DFT results

Mn2CrS6 (C2/m) | r2SCAN+rVV10 | DOS(E_F): 0.29 per eV per atom
La3Zn3Al2 (Cmcm) | r²SCAN | n(Al 3p) per atom summed over filled states: 2.6 | occupied Al 3p band centre relative to E_F: -1.88 eV
orthorhombic RuO₂F (Pnna, orthorhombic) | r²SCAN | electron DOS effective mass: 10 m_e | effective density of states in the conduction band at room temperature: 7.9e+20 cm^-3 | energy distance to the next-lowest conduction band with the same spin orientation: 0.00 eV | effective mass of a hole (m*_h): 3.3 m_e | hole density-of-states effective mass: 8.2 m_e | effective DOS N_v (T = 300 K): 5.8e+20 cm^-3
FeCo3 (Pnma) | r²SCAN | μ_Fe: 2.95 μB
triclinic C₁₄H₃₂Cl₈Fe₂N₄O₆ (P1̄, triclinic) | r2SCAN+rVV10 | Fe-site V_zz: -1.35 ×10²¹ V/m² | asymmetry parameter of the electric field gradient at Fe: 0.32
tetragonal NbTiSb (I4/mmm, tetragonal) | r²SCAN | nearest-neighbour bond length d(Ti–Sb): 2.80 Å | shortest Nb–Nb distance: 2.86 Å
rhombohedral PtTl₃Rb₃O₈ (R3̄m, rhombohedral) | r²SCAN | effective hole mass parallel to the ab plane: 1.5 m_e | hole effective mass along the c axis: 5.9 m_e
rhombohedral AuRh₂CoSc₄ (R3̄m, rhombohedral) | r²SCAN | ⟨q_Bader⟩(Sc): 1.56 e | ⟨q_Bader⟩(Co): -1.07 e | ⟨q_Bader⟩(Rh): -1.75 e | ⟨q_Bader⟩(Au): -1.67 e
hexagonal CuAgY₂O₄ (P6̄m2, hexagonal) | r²SCAN | nearest-neighbour bond length d(Cu–O): 1.81 Å | nearest-neighbour bond length d(Ag–O): 2.06 Å | nearest-neighbour bond length d(Y–O): 2.28 Å
Sr2CaTi3O9 (P4/mmm) | r²SCAN | mean Sr Bader volume: 15.5 Å^3 | mean Ca Bader volume: 12.2 Å^3 | mean Ti Bader volume: 6.6 Å^3 | mean O Bader volume: 12.6 Å^3
triclinic Nb₁₈P₃O₅₀ (P1, triclinic) | r²SCAN | enthalpy of formation: -2.77 eV atom⁻¹
Nb3Fe (Pm-3n) | r²SCAN | imaginary part of the interband dielectric function at 3 eV: 16 | imaginary part of the interband dielectric function at 5 eV: 11